Calculations on CMgN2V2 [P-3m1] with PBEsol, quasi-harmonic to first order yield an αL (directional mean, 300 K, PBEsol) of 9.2 ppm/°C, a linear thermal expansivity α averaged from 300 K to 1000 K using the PBEsol functional of 11.1 ppm/°C, a PBEsol Grüneisen parameter γ at 300 K of 2.10 and an αV BT (300 K, PBEsol) of 6.97 MPa/K.
With G0W0@r2SCAN, we obtain for Ga3IrS2Se [Cm] (start: r²SCAN) a G0W0-corrected r2SCAN minimum direct band gap of 2.69 eV and a G₀W₀/r²SCAN gap difference Eg(direct) − Eg(fundamental) of 0.29 eV.